CuCsS(100) surface (Cmcm), slab thickness = 7.9 Å / hybrid DFT (HSE06) / E$_{surf}$: 0.28 J/m^2
NbMoO4 (I-4m2), (100) surface, 7.9 Å film / DFT (r2SCAN) / E$_{surf}$: 1.28 J/m^2
Sn$_3$Nb$_2$(010) surface (Cmce), slab thickness = 10.1 Å / WC (remark: doubtful: it includes the strain energy of another functional's geometry) / E$_{surf}$: 1.22 J/m^2
Ni$_3$Pd$_3$Ge$_2$Si(10$\bar{1}$0) surface (P$\bar{6}$2m), slab thickness = 10.7 Å / DFT-PBEsol / E$_{surf}$: 1.71 J/m^2